anatase TiO2 with 3 Ga for Ti and 1 interstitial Ga in 12 formula units, lowest arrangement found, stress-free, space group P1; DFT-PBEsol (remark: not checked against measurements); lowest optical phonon frequency at q = 0 (37-atom cell, no non-analytic correction) 75 cm⁻¹; highest Γ-point optical phonon frequency (37-atom cell, without LO-TO splitting) 831 cm⁻¹
TiO$_{2}$:Hf (rutile, 1 Hf_Ti in 8 f.u.), epitaxial (001) film, +2% in-plane biaxial strain, P1 symmetry; DFT-PBEsol (remark: not checked against measurements); lowest optical phonon frequency at q = 0 (24-atom cell, no non-analytic correction) 32 cm⁻¹; highest Γ-point optical phonon frequency (24-atom cell, without LO-TO splitting) 779 cm⁻¹
rutile TiO$_{2}$ with 1 Ti replaced by Be and 2 O by F in a supercell of 16 formula units, most stable of the configurations tested, unstressed, P1 space group; DFT-PBEsol (remark: not checked against measurements; the rutile cell is partly reconstructed; the rutile cell can't hold a distortion that may lower it); lowest optical phonon frequency at q = 0 (48-atom cell, no non-analytic correction) 72 cm⁻¹; highest Γ-point optical phonon frequency (48-atom cell, without LO-TO splitting) 862 cm⁻¹
perovskite CaZrO3, (111) film at -2% biaxial strain, space group P21/c; DFT-PBEsol (remark: not checked against measurements); lowest optical phonon frequency at q = 0 (20-atom cell, no non-analytic correction) 92 cm⁻¹; highest Γ-point optical phonon frequency (20-atom cell, without LO-TO splitting) 773 cm⁻¹
perovskite-phase CdTiO$_{3}$, stress-free, space group Pna21; DFT-PBEsol (remark: not checked against measurements); lowest optical phonon frequency at q = 0 (20-atom cell, no non-analytic correction) 83 cm⁻¹; highest Γ-point optical phonon frequency (20-atom cell, without LO-TO splitting) 767 cm⁻¹
rutile cell of 8 TiO$_{2}$ formula units with 2 Ti replaced with Al and 1 O atom removed, lowest arrangement found, (110) film strained 50% of the way to the lattice of SnO2, space group P1; DFT-PBEsol (remark: not checked against measurements; its symmetry isn't settled); lowest optical phonon frequency at q = 0 (23-atom cell, no non-analytic correction) 16 cm⁻¹; highest Γ-point optical phonon frequency (23-atom cell, without LO-TO splitting) 847 cm⁻¹
Zr-doped SrTiO$_{3}$ perovskite (1 Zr replacing Ti per 4 f.u.), epitaxial (111) film, -2% in-plane biaxial strain, P1 symmetry; DFT-PBEsol (remark: not checked against measurements; for one orientation of the dopants); lowest optical phonon frequency at q = 0 (20-atom cell, no non-analytic correction) 53 cm⁻¹; highest Γ-point optical phonon frequency (20-atom cell, without LO-TO splitting) 839 cm⁻¹
Zn/Sb co-substituted rutile TiO$_{2}$ (1 Zn and 2 Sb per 8 f.u., each replacing one Ti), stress-free Imm2 phase, lowest-energy configuration sampled; DFT-PBEsol (remark: not checked against measurements; its symmetry isn't settled; one mode may be slightly unstable; a negative frequency is imaginary); lowest optical phonon frequency at q = 0 (24-atom cell, no non-analytic correction) -12 cm⁻¹; highest Γ-point optical phonon frequency (24-atom cell, without LO-TO splitting) 794 cm⁻¹